{"formula": "Mo6NbTi", "sg": "P4/mmm, #123", "case": "neutral Ti_Nb defect, supercell of 32 atoms", "xc": "GGA-PBEsol", "DOS within ~0.4 eV of E_F [states/eV per atom]": 0.670}
{"formula": "Nb7Mo5", "sg": "Cmmm", "xc": "HSE", "DOS within ~0.4 eV of E_F [states/eV per atom]": 0.695}
{"formula": "MAX-phase InZr2N", "xc": "r²SCAN", "DOS within ~0.4 eV of E_F [states/eV per atom]": 0.391}
{"formula": "L12 Rh3Nb", "case": "Ta_Rh defect, 8.33% Ta-doped", "xc": "HISS", "DOS within ~0.4 eV of E_F [states/eV per atom]": 0.427}